DFT results

Formula & Space group & Case & Theory & Remark & Result \\
\hline
IrSi (iridium monosilicide) & No. 62 & interstitial chromium (Cr$_{\mathrm{i}}$) diffusion, b is the shortest and c the longest lattice vector & optB86b-vdW on r2SCAN geometries & not checked against measurements & migration barrier E$_{m}$ (∥ [010]) 2.03 eV; migration barrier within the (100) plane 2.03 eV; activation energy for migration in three dimensions 2.11 eV; transition-state solution energy of Cr, highest saddle, vs. elemental bulk Cr 3.75 eV \\
Ni$_{2}$Si (dinickel silicide) & No. 62 & interstitial tin (Sn$_{\mathrm{i}}$) diffusion, b is the shortest and c the longest lattice vector & DFT-r2SCAN & not checked against measurements; the whole cell distorts, so it may depend on the cell's size & migration barrier E$_{m}$ (∥ [010]) 2.12 eV; migration barrier within the (001) plane 2.18 eV; activation energy for migration in three dimensions 2.39 eV; transition-state solution energy of Sn, highest saddle, vs. elemental bulk Sn 7.28 eV \\
RhSi (rhodium silicide) & No. 62 & vacancy-assisted nickel migration, Rh sublattice, paired with V_Rh, lattice parameters b < a < c & RPBE on r2SCAN geometries & not checked against measurements; activation energies built on it missed their lab check & migration barrier E$_{m}$ (∥ [010]) 2.52 eV; upper bound on the migration barrier within the (001) plane 2.88 eV; upper limit on the migration energy for diffusion in all three dimensions 3.04 eV; highest saddle-point energy for solute jumps, relative to the most stable solute–vacancy pair 2.52 eV \\
cubic scandium oxide & - & interstitial manganese (Mn$_{\mathrm{i}}$) diffusion, path: the lowest for long-range travel, charge +3 & DFT-PBEsol & not checked against measurements & migration energy 0.86 eV \\
substitutional Si–V_Ru pair diffusion along the Σ3 (111)[1-10] symmetric tilt grain boundary in CsCl-type RuAl & - & - & DFT-r2SCAN & not checked against measurements; the defect's lowest form includes an antisite, and might come apart; a path might leave an antisite behind & ΔE$_{m}$ ([1-10]) 1.92 eV; ΔE$_{m}$ ([11-2]) 1.92 eV \\
HfC (hafnium carbide) & No. 225 & vacancy-assisted palladium migration, substitutional on the Hf site, paired with V_Hf & optB86b-vdW on r2SCAN geometries & not checked against measurements; a lower path may be missing; activation energies built on it missed their lab check & activation energy for migration in three dimensions 5.57 eV; highest saddle-point energy for solute jumps, relative to the most stable solute–vacancy pair 3.79 eV \\
TaN & P-6m2 & Li migration by the interstitial mechanism & PBEsol on r2SCAN geometries & not checked against measurements & activation energy for migration in three dimensions 5.56 eV; transition-state solution energy of Li, highest saddle, vs. elemental bulk Li 8.63 eV \\
PtAl$_{2}$ (platinum dialuminide) & No. 225 & vacancy-assisted yttrium migration, substitutional on the Al site, paired with V_Al & RPBE on r2SCAN geometries & not checked against measurements; activation energies built on it missed their lab check & activation energy for migration in three dimensions 0.97 eV; highest saddle-point energy for solute jumps, relative to the most stable solute–vacancy pair 0.08 eV \\
VN & P-6m2 & Na migration by the interstitial mechanism & PBEsol on r2SCAN geometries & not checked against measurements; a structure wasn't relaxed in its final electronic state & migration barrier E$_{m}$ (∥ [001]) 0.39 eV; activation energy for migration in three dimensions 1.20 eV; transition-state solution energy of Na, highest saddle, vs. elemental bulk Na 12.32 eV \\
diffusion of the pair of substitutional S and a vacancy on Ni sites along the Σ5 (210)[001] symmetric tilt grain boundary in CsCl-type NiAl & - & - & RPBE & not checked against measurements; a lower path may exist & ΔE$_{m}$ ([1-20]) 2.20 eV \\
diffusion of the pair of substitutional Sn and a vacancy on Al sites along the (112)[1-10] symmetric tilt grain boundary in θ-CuAl2 & - & - & RPBE & not checked against measurements; a lower path may exist & ΔE$_{m}$ ([1-10]) 1.29 eV; ΔE$_{m}$ ([11-1]) 1.29 eV; lowest-direction migration energy relative to bulk 0.56 eV; migration barrier in the easiest direction minus the bulk's, plus the segregation energy -0.50 eV \\
zinc-blende GaP & F-43m & Mo migration by the interstitial mechanism, path: the lowest for long-range travel, charge 0 & DFT-HSE06 & a change of spin could lower the barrier; not checked against measurements & migration energy 1.66 eV; ΔV$_{m}$ (> 0 if the migration barrier rises under compression) 17.5 Å3; rate of change of the diffusion barrier with equibiaxial tensile strain in the (001) plane, lowest value over orientations -128 meV/%; biaxial strain sensitivity of the activation energy for migration, (001) plane, tension positive, signed maximum over orientations -73 meV/%; minimum strain derivative of the migration barrier over orientations, uniaxial stress along [110] (tensile strain positive) -86 meV/%; maximum strain derivative of the migration barrier over orientations, uniaxial stress along [110] (tensile strain positive) -1 meV/% \\
Pd adatom on the Si-terminated (100) surface of MnP-type PdSi & - & ideal bulk-truncated surface & DFT-PBEsol & the same calculation in r2SCAN missed its lab check on pure metals' adatoms; its lowest form is Pd on Si's site plus Si adatom; a lower path may exist; a lower form of the defect may exist; may not be converged with the cell's size; another, rearranged cut of this plane is lower; this ideal face wouldn't be stable in equilibrium & migration energy E$_{m}$ for motion across [010] 0.63 eV; total activation energy of diffusion (E$_{form}$ + E$_{mig}$), direction perpendicular to [010], stoichiometric crystal at 300 °C 1.16 eV; E$_{TS}$ − E(lowest metastable state) on the migration path across [010] 0.56 eV; E$_{TS}$ − E(unreconstructed defect) for migration across [010] 0.56 eV \\
TiB$_{2}$ (titanium diboride) & No. 191 & interstitial germanium (Ge$_{\mathrm{i}}$) diffusion & RPBE on r2SCAN geometries & not checked against measurements & migration barrier within the (001) plane 3.47 eV; upper limit on the migration energy for diffusion in all three dimensions 3.71 eV; true interstitial energy above the ground-state configuration on a host lattice site 2.75 eV; interstitial migration energy E$_{m}$ along a path that never takes a substitutional site 0.72 eV \\
diffusion of the pair of substitutional Ge and a vacancy on Al sites along the Σ5 (310)[001] symmetric tilt grain boundary in L12 Al3Sc & - & - & RPBE & not checked against measurements & ΔE$_{m}$ ([001]) 1.37 eV; ΔE$_{m}$ ([1-30]) 2.10 eV; lowest-direction migration energy relative to bulk 0.31 eV; migration barrier in the easiest direction minus the bulk's, plus the segregation energy -1.08 eV \\
diffusion of the interstitial H along the (114)[1-10] symmetric tilt grain boundary in C11b MoSi2 & - & - & RPBE & not checked against measurements & ΔE$_{m}$ ([1-10]) 0.76 eV; ΔE$_{m}$ ([22-1]) 1.14 eV; lowest-direction migration energy relative to bulk 0.40 eV; migration barrier in the easiest direction minus the bulk's, plus the segregation energy -0.41 eV \\